Calculations on the (101) surface of MnFeAl4 in P4/mmm (5.6 Å thick layer) with DFT-PBEsol (remark: doubtful) yield a net magnetic moment μ of 0.22 Bohr magnetons per atom.
Calculations on V2Ni10AsP in I4/mmm with DFT (LDA) yield a net magnetic moment μ of 0.10 Bohr magnetons per atom.
Calculations on the (11-20) surface of FeCo3Ni4 in R3m (3.7 Å thick layer) with DFT-PBEsol yield a net magnetic moment μ of 1.41 Bohr magnetons per atom.
Calculations on SmCrO4 in I41/amd with DFT-r2SCAN yield a net magnetic moment μ of 1.00 Bohr magnetons per atom.
With DFT-HSE06, we obtain for IrCo3 in P-6m2 a net magnetic moment μ of 1.63 Bohr magnetons per atom.
Calculations on the (10-10) surface of Rh7Co2 in P-31m (7.9 Å thick layer) with DFT-PBEsol (remark: not the ground state) yield a net magnetic moment μ of 0.53 Bohr magnetons per atom.
Calculations on the (110) surface of Fe2CoAl in F-43m (6.0 Å film) with PBEsol+SOC yield a net magnetic moment μ of 1.44 Bohr magnetons per atom.
With DFT-r2SCAN, we obtain for the (110) surface of WMn2Ga in P4/mmm (4.2 Å film) a net magnetic moment μ of 1.27 Bohr magnetons per atom.
With HISS, we obtain for CoCu3 in C2/m a net magnetic moment μ of 0.49 Bohr magnetons per atom.
With DFT (LDA), we obtain for a (100) film of MnAl (about 8 Å thick (on the ordered crystal's own axes), with Sn for the outermost Al) a net magnetic moment μ of 1.13 Bohr magnetons per atom.
Calculations on a (110)-oriented film of MgMnRhPt (thickness ≈ 9 Å, Cd substituted for the outermost Mg) with DFT-r2SCAN yield a net magnetic moment μ of 1.20 Bohr magnetons per atom.
Calculations on the (010) surface of PtNi3 in C2/m (5.2 Å thick layer) with DFT-HSE06 (remark: doubtful: the cells may be in different spin or electronic states, so their differences needn't come from the stated change) yield a net magnetic moment μ of 0.84 Bohr magnetons per atom.